1. ZnO (zinc oxide) (P4₂/mnm): r2SCAN+D3(BJ) formation energy from the elements -1.60 eV atom⁻¹ [expt.: ZnO (P63mc): formation enthalpy = -85 kcal/mol (298 K)]
2. ferroelectric orthorhombic ZrO₂, point defect V_O⁰ (3-fold site), 24-atom cell, Zr-rich: optB88-vdW (remark: doubtful: it includes the strain energy of another functional's geometry) E_f 0.94 eV